Calculated properties

formula  symmetry  case  functional  remark  result
Ag2 Ba1 Ge1 S4  I-42m  -  r²SCAN+SOC  -  intrinsic S at T = 600 K (DOS scattering model) -773 uV/K; intrinsic S at T = 900 K (DOS scattering model) -542 uV/K
TiAl3  P63/mmc  -  r2SCAN meta-GGA  -  relative increase in electrical resistivity with temperature at 300 K 0.40 % per K; 77 K resistivity 2.2 μΩ·cm; electrical resistivity ρ at 300 K of a 8 nm wire oriented along the most favourable of the three axes 26 μΩ·cm; current-weighted electron mean free path at 300 K 5.9 nm; Drude momentum relaxation time at 300 K 10 fs; Wiedemann–Franz electronic thermal conductivity at 300 K 32 W/(m·K)
Ag2 Hg1 S1 Se3 Si1  Cm  -  r2SCAN meta-GGA  signs depend on the cell's orientation  frequency-doubling coefficient d13 -62.6 pm/V; frequency-doubling coefficient d11 -60.4 pm/V; frequency-doubling coefficient d32 31.3 pm/V; frequency-doubling coefficient d31 -31.3 pm/V; frequency-doubling coefficient d12 -10.1 pm/V; frequency-doubling coefficient d33 -4.92 pm/V
Cs2 Er1 F6 Na1  Fm-3m  300 K  r2SCAN meta-GGA  -  lattice thermal conductivity κ_L 1.1 W/(m·K); phonon thermal conductivity of the isotopically pure crystal 1.1 W/(m·K); lattice thermal conductivity at a grain size of 100 nm 0.91 W/(m·K); phononic thermal diffusivity 0.52 mm²/s; heat capacity at constant volume (C_v) 2.09 MJ/(m³ K); heat-capacity-weighted anharmonic phonon linewidth as a percentage of frequency 6.0
RhSbS  P213  holes  r²SCAN+SOC  The undoped crystal's own electrons and holes change the coefficient by 10 μV/K or more up to 10¹⁸ per cm³ at 900 K, and the second set's often at heavier doping and lower temperature too. Those values hang on the gap, and on giving electrons and holes the same relaxation time. r2SCAN usually makes a gap too narrow. HSE06 gives these bands a gap of 1.43 eV  Seebeck coefficient at 600 K and a carrier concentration of 1e+18 cm⁻³ 659 uV/K; Seebeck coefficient at 600 K and a carrier concentration of 1e+19 cm⁻³ 461 uV/K; Seebeck coefficient at 600 K and a carrier concentration of 1e+20 cm⁻³ 270 uV/K; Seebeck coefficient at 600 K and a carrier concentration of 1e+21 cm⁻³ 111 uV/K
Mo1 Zn7  Fm-3m  -  r2SCAN meta-GGA  -  rms vibrational amplitude of molybdenum along a single axis at T = 298 K 0.066 Å; rms vibrational amplitude of zinc along a single axis at T = 298 K 0.103 Å
Bi1 O6 Ru1 Sr2  C2/m  -  r2SCAN meta-GGA  has imaginary modes  softest phonon mode frequency (negative if unstable) -76 cm-1; highest phonon frequency ω_max 703 cm-1
Hf1 Te4  P4/mcc  -  PBEsol+SOC  -  resistivity at 300 K with current parallel to a 72 μΩ·cm; resistivity ρ_c at T = 300 K 55 μΩ·cm
Cs3 I1 O5  Cmcm  electrons  r²SCAN+SOC  -  peak relaxation-time-normalized power factor at 300 K 3.1 ×10¹⁰ W/(m K² s); peak relaxation-time-normalized power factor at 600 K 7.9 ×10¹⁰ W/(m K² s); peak relaxation-time-normalized power factor at 900 K 13 ×10¹⁰ W/(m K² s)
silicon monotelluride  Cmc21  300 K  r²SCAN+rVV10  -  lattice thermal conductivity κ_L 9.2 W/(m·K); phonon thermal conductivity of the isotopically pure crystal 9.7 W/(m·K); lattice thermal conductivity at a grain size of 100 nm 6.4 W/(m·K); phononic thermal diffusivity 7.2 mm²/s; heat capacity at constant volume (C_v) 1.29 MJ/(m³ K); heat-capacity-weighted anharmonic phonon linewidth as a percentage of frequency 0.79
Mo1 O4 P1  Cmcm  -  HSE06 hybrid DFT  -  high-frequency relative permittivity 3.51; refractive index n 1.87; double refraction 0.100; reflectance in the transparent region below the gap 0.092; α_el 7.72 Å³ per formula unit
Al1 In2 N3  Cmc21  600 K  r2SCAN meta-GGA  -  frequency ω at which the normalized cumulative κ_L of 100 nm grains reaches 50% 93 cm-1; frequency ω at which the normalized cumulative κ_L of 100 nm grains reaches 90% 169 cm-1